{"compound": "Al3GaO6", "space_group": "Pm, monoclinic", "method": "PBEsol", "average distance d_avg from Al to the 5 nearest atoms [Å]": 1.878, "average distance d_avg from Ga to the 5 nearest atoms [Å]": 2.035}
{"compound": "Bi3SbTe6", "space_group": "Cm, monoclinic", "system": "2D slab, 1 layer", "method": "PET-OMAD-S+D3(BJ) (machine-learned potential)", "formation energy from the elements [eV/atom]": -0.05}
{"compound": "NaC", "space_group": "Immm", "method": "PBE", "bulk modulus B [GPa]": 29}
{"compound": "AuCuIn4", "space_group": "I422, tetragonal", "method": "r2SCAN", "average volume per atom [Å³ per atom]": 20.9}
{"compound": "Ta2C", "system": "film, in (10-10) orientation,, about 8 Å thick, with Nb for the outermost Ta", "method": "PBEsol", "electronic DOS in a window of about ±0.2 eV centered on the Fermi energy [states/eV per atom]": 0.759}
{"compound": "(11-20) YInAl2N4 surface", "space_group": "R3m, rhombohedral", "system": "6.3 Å film", "method": "PBEsol", "avg. NN distance rNN [Å]": 2.015, "vertical distance between the film's topmost and bottommost nuclei [Å]": 5.269, "minimum distance between any two atoms [Å]": 1.864}
{"compound": "(0 0 1) orthorhombic PdSi surface", "system": "9.1 Å film", "method": "LDA", "electron work function [eV]": 4.89}
{"compound": "Si4GeC3", "space_group": "P-43m, cubic", "method": "optB88-vdW", "remark": "doubtful", "electronic DOS in a window of about ±0.4 eV centered on the Fermi energy [states/eV per atom]": 0.080}
{"compound": "Al4Sb3N", "space_group": "P-43m", "method": "MS2", "remark": "doubtful: it includes the strain energy of another functional's geometry", "formation energy from the elements [eV/atom]": -0.19}
{"compound": "ZrTiSi4", "space_group": "Pmmn, orthorhombic", "method": "PET-MAD-S 1.6 (machine-learned potential)", "formation energy from the elements [eV/atom]": -0.59}
{"compound": "Be2YN2Br", "space_group": "P-6m2, hexagonal", "system": "Va(N)^×, 24-atom cell, from the pure elements", "method": "PBEsol", "remark": "doubtful: it includes the strain energy of another functional's geometry", "formation energy E_f [eV]": 2.87}
{"compound": "ZrTaCN", "space_group": "P3m1, trigonal", "method": "PBE", "electronic DOS in a window of about ±0.2 eV centered on the Fermi energy [states/eV per atom]": 0.217, "average Fermi velocity [10⁵ m/s]": 5.345}
{"compound": "CdHgZnS3", "space_group": "P3m1", "system": "(11-20) surface, 6.1 Å film", "method": "HSE06@PBE", "VBM depth below vacuum [eV]": 6.55}
{"compound": "(0 0 1) WGeSi surface", "space_group": "C2/m, monoclinic", "system": "12.2 Å film", "method": "PBE", "surface energy per unit area [J/m²]": 1.27}
{"compound": "Nb2CSn MAX phase", "space_group": "P63/mmc", "system": "Cl substituting for C, 1 in 8", "method": "PBEsol", "electronic DOS in a window of about ±0.4 eV centered on the Fermi energy [states/eV per atom]": 0.531}
{"compound": "SnGeSb4Te8", "space_group": "Cm, monoclinic", "system": "2D slab, 1 layer", "method": "r2SCAN", "remark": "doubtful", "electron affinity [eV]": 4.69}